First-principles data

Calculations on lanthanum silver oxysulfide (LaAgOS) [P4/nmm] with DFT (r2SCAN) yield an rms displacement of Ag along c at 298 K of 0.150 angstrom, an rms thermal displacement of Ag atoms normal to the c axis at 298 K of 0.171 angstrom, an rms displacement of La along c at 298 K of 0.082 angstrom, an rms thermal displacement of La atoms normal to the c axis at 298 K of 0.075 angstrom, an rms displacement of O along c at 298 K of 0.096 angstrom and an rms thermal displacement of O atoms normal to the c axis at 298 K of 0.079 angstrom. With r2SCAN+U+rVV10, we obtain for Rb2WBr6 [C2/m] a root mean square displacement (RMSD) of Rb along the crystallographic a axis at 298 K of 0.200 angstrom, an rms displacement of Rb along the b axis at 298 K of 0.195 angstrom, an rms displacement of Rb along c at 298 K of 0.196 angstrom, a root mean square displacement (RMSD) of W along the crystallographic a axis at 298 K of 0.138 angstrom, an rms displacement of W along the b axis at 298 K of 0.135 angstrom and an rms displacement of W along c at 298 K of 0.137 angstrom. Calculations on Rb<sub>2</sub>NaAl<sub>3</sub>F<sub>12</sub> [P2<sub>1</sub>/m] with DFT (r2SCAN) yield a root mean square displacement (RMSD) of Al along the crystallographic a axis at 298 K of 0.089 angstrom, an rms displacement of Al along the b axis at 298 K of 0.075 angstrom, an rms displacement of Al along c at 298 K of 0.080 angstrom, a root mean square displacement (RMSD) of F along the crystallographic a axis at 298 K of 0.123 angstrom, an rms displacement of F along the b axis at 298 K of 0.117 angstrom and an rms displacement of F along c at 298 K of 0.117 angstrom. Calculations on MnVF5 [C2/c] with r2SCAN+U yield a root mean square displacement (RMSD) of Mn along the crystallographic a axis at 298 K of 0.084 angstrom, an rms displacement of Mn along the b axis at 298 K of 0.091 angstrom, an rms displacement of Mn along c at 298 K of 0.117 angstrom, a root mean square displacement (RMSD) of V along the crystallographic a axis at 298 K of 0.074 angstrom, an rms displacement of V along the b axis at 298 K of 0.082 angstrom and an rms displacement of V along c at 298 K of 0.080 angstrom. Calculations on BiFeSe [Pbca] with DFT (r2SCAN) yield a root mean square displacement (RMSD) of Se along the crystallographic a axis at 298 K of 0.090 angstrom, an rms displacement of Se along the b axis at 298 K of 0.093 angstrom and an rms displacement of Se along c at 298 K of 0.108 angstrom. With r2SCAN+U, we obtain for CaNi2O3(O2) [Pmmn] a root mean square displacement (RMSD) of O along the crystallographic a axis at 298 K of 0.091 angstrom, an rms displacement of O along the b axis at 298 K of 0.085 angstrom and an rms displacement of O along c at 298 K of 0.094 angstrom. Calculations on MnCo<sub>2</sub>Ga<sub>3</sub> [P4/mmm] with DFT (r2SCAN) yield an rms displacement of Mn along c at 298 K of 0.088 angstrom, an rms thermal displacement of Mn atoms normal to the c axis at 298 K of 0.076 angstrom, an rms displacement of Co along c at 298 K of 0.083 angstrom, an rms thermal displacement of Co atoms normal to the c axis at 298 K of 0.070 angstrom, an rms displacement of Ga along c at 298 K of 0.073 angstrom and an rms thermal displacement of Ga atoms normal to the c axis at 298 K of 0.071 angstrom. With DFT (r2SCAN), we obtain for Ag<sub>2</sub>FeGeSe<sub>4</sub> [Pmn2<sub>1</sub>] a root mean square displacement (RMSD) of Ag along the crystallographic a axis at 298 K of 0.203 angstrom, an rms displacement of Ag along the b axis at 298 K of 0.173 angstrom, an rms displacement of Ag along c at 298 K of 0.163 angstrom, a root mean square displacement (RMSD) of Fe along the crystallographic a axis at 298 K of 0.120 angstrom, an rms displacement of Fe along the b axis at 298 K of 0.136 angstrom and an rms displacement of Fe along c at 298 K of 0.127 angstrom. Calculations on wadeite-type Rb<sub>2</sub>TiSi<sub>3</sub>O<sub>9</sub> with DFT (r2SCAN) yield an rms displacement of O along c at 298 K of 0.104 angstrom and an rms thermal displacement of O atoms normal to the c axis at 298 K of 0.094 angstrom. With r2SCAN+rVV10, we obtain for FrZnI<sub>3</sub> [Cmc2<sub>1</sub>] a root mean square displacement (RMSD) of Fr along the crystallographic a axis at 298 K of 0.203 angstrom, an rms displacement of Fr along the b axis at 298 K of 0.231 angstrom, an rms displacement of Fr along c at 298 K of 0.182 angstrom, a root mean square displacement (RMSD) of Zn along the crystallographic a axis at 298 K of 0.148 angstrom, an rms displacement of Zn along the b axis at 298 K of 0.175 angstrom and an rms displacement of Zn along c at 298 K of 0.165 angstrom. Calculations on ScWMoO<sub>6</sub> [P-31c] with r2SCAN+U yield an rms displacement of Sc along c at 298 K of 0.091 angstrom, an rms thermal displacement of Sc atoms normal to the c axis at 298 K of 0.061 angstrom, an rms displacement of W along c at 298 K of 0.061 angstrom, an rms thermal displacement of W atoms normal to the c axis at 298 K of 0.051 angstrom, an rms displacement of Mo along c at 298 K of 0.054 angstrom and an rms thermal displacement of Mo atoms normal to the c axis at 298 K of 0.055 angstrom. With DFT (r2SCAN), we obtain for rubidium platinocyanide (Rb<sub>2</sub>Pt(CN)<sub>4</sub>) [Imma] a root mean square displacement (RMSD) of Rb along the crystallographic a axis at 298 K of 0.195 angstrom, an rms displacement of Rb along the b axis at 298 K of 0.167 angstrom, an rms displacement of Rb along c at 298 K of 0.179 angstrom, a root mean square displacement (RMSD) of Pt along the crystallographic a axis at 298 K of 0.182 angstrom, an rms displacement of Pt along the b axis at 298 K of 0.135 angstrom and an rms displacement of Pt along c at 298 K of 0.144 angstrom. Calculations on monoclinic SiAs [C2/m] with r2SCAN+rVV10 yield a root mean square displacement (RMSD) of Si along the crystallographic a axis at 298 K of 0.112 angstrom, an rms displacement of Si along the b axis at 298 K of 0.086 angstrom, an rms displacement of Si along c at 298 K of 0.104 angstrom, a root mean square displacement (RMSD) of As along the crystallographic a axis at 298 K of 0.112 angstrom, an rms displacement of As along the b axis at 298 K of 0.089 angstrom and an rms displacement of As along c at 298 K of 0.104 angstrom. Calculations on C4H8Li2O8 [P-1] with r2SCAN+rVV10 yield a root mean square displacement (RMSD) of C along the crystallographic a axis at 298 K of 0.111 angstrom, an rms displacement of C along the b axis at 298 K of 0.115 angstrom, an rms displacement of C along c at 298 K of 0.108 angstrom, a root mean square displacement (RMSD) of O along the crystallographic a axis at 298 K of 0.127 angstrom, an rms displacement of O along the b axis at 298 K of 0.144 angstrom and an rms displacement of O along c at 298 K of 0.131 angstrom. With DFT (r2SCAN), we obtain for BiInO3 [Pnma] a root mean square displacement (RMSD) of Bi along the crystallographic a axis at 298 K of 0.076 angstrom, an rms displacement of Bi along the b axis at 298 K of 0.097 angstrom, an rms displacement of Bi along c at 298 K of 0.074 angstrom, a root mean square displacement (RMSD) of In along the crystallographic a axis at 298 K of 0.068 angstrom, an rms displacement of In along the b axis at 298 K of 0.066 angstrom and an rms displacement of In along c at 298 K of 0.070 angstrom. Calculations on Sr<sub>3</sub>BiRhO<sub>6</sub> [R-3c] with DFT (r2SCAN) yield an rms displacement of O along c at 298 K of 0.086 angstrom and an rms thermal displacement of O atoms normal to the c axis at 298 K of 0.087 angstrom. With DFT (r2SCAN), we obtain for La<sub>3</sub>BS<sub>6</sub> [Cmc2<sub>1</sub>] a root mean square displacement (RMSD) of La along the crystallographic a axis at 298 K of 0.094 angstrom, an rms displacement of La along the b axis at 298 K of 0.098 angstrom, an rms displacement of La along c at 298 K of 0.097 angstrom, a root mean square displacement (RMSD) of B along the crystallographic a axis at 298 K of 0.098 angstrom, an rms displacement of B along the b axis at 298 K of 0.093 angstrom and an rms displacement of B along c at 298 K of 0.093 angstrom. With DFT (r2SCAN), we obtain for monoclinic Ta<sub>6</sub>S a root mean square displacement (RMSD) of Ta along the crystallographic a axis at 298 K of 0.060 angstrom, an rms displacement of Ta along the b axis at 298 K of 0.064 angstrom, an rms displacement of Ta along c at 298 K of 0.060 angstrom, a root mean square displacement (RMSD) of S along the crystallographic a axis at 298 K of 0.066 angstrom, an rms displacement of S along the b axis at 298 K of 0.077 angstrom and an rms displacement of S along c at 298 K of 0.062 angstrom. With r2SCAN+rVV10, we obtain for lead(IV) fluoride (PbF<sub>4</sub>) [I4/mmm] an rms displacement of Pb along c at 298 K of 0.114 angstrom, an rms thermal displacement of Pb atoms normal to the c axis at 298 K of 0.084 angstrom, an rms displacement of F along c at 298 K of 0.150 angstrom and an rms thermal displacement of F atoms normal to the c axis at 298 K of 0.147 angstrom. Calculations on ErAsSe [Pnma] with DFT (r2SCAN) yield a root mean square displacement (RMSD) of Se along the crystallographic a axis at 298 K of 0.080 angstrom, an rms displacement of Se along the b axis at 298 K of 0.071 angstrom and an rms displacement of Se along c at 298 K of 0.072 angstrom. Calculations on SrCa3IrO6 [C2] with DFT (r2SCAN) yield a root mean square displacement (RMSD) of Ir along the crystallographic a axis at 298 K of 0.055 angstrom, an rms displacement of Ir along the b axis at 298 K of 0.060 angstrom, an rms displacement of Ir along c at 298 K of 0.058 angstrom, a root mean square displacement (RMSD) of O along the crystallographic a axis at 298 K of 0.083 angstrom, an rms displacement of O along the b axis at 298 K of 0.094 angstrom and an rms displacement of O along c at 298 K of 0.088 angstrom. Calculations on ilmenite-type NiMnO3 [R-3] with r2SCAN+U yield an rms displacement of Ni along c at 298 K of 0.062 angstrom, an rms thermal displacement of Ni atoms normal to the c axis at 298 K of 0.060 angstrom, an rms displacement of Mn along c at 298 K of 0.054 angstrom, an rms thermal displacement of Mn atoms normal to the c axis at 298 K of 0.050 angstrom, an rms displacement of O along c at 298 K of 0.066 angstrom and an rms thermal displacement of O atoms normal to the c axis at 298 K of 0.063 angstrom. Calculations on NiPdV<sub>2</sub>O<sub>8</sub> [P-3m1] with r2SCAN+U yield an rms displacement of Ni along c at 298 K of 0.070 angstrom, an rms thermal displacement of Ni atoms normal to the c axis at 298 K of 0.079 angstrom, an rms displacement of Pd along c at 298 K of 0.062 angstrom, an rms thermal displacement of Pd atoms normal to the c axis at 298 K of 0.058 angstrom, an rms displacement of V along c at 298 K of 0.074 angstrom and an rms thermal displacement of V atoms normal to the c axis at 298 K of 0.061 angstrom. With DFT (r2SCAN), we obtain for SrMg<sub>2</sub>Pt [Cmcm] a root mean square displacement (RMSD) of Pt along the crystallographic a axis at 298 K of 0.093 angstrom, an rms displacement of Pt along the b axis at 298 K of 0.112 angstrom and an rms displacement of Pt along c at 298 K of 0.099 angstrom.